Crystal & Symmetry & Case & Method & Volume [Å³ per atom] \\
\hline
WMoO6 & P4/nmm & at 2.5 GPa & r2SCAN & 13.8 \\
As2 Ga1 O8 Sc1 & P-4 & - & r2SCAN & 18.4 \\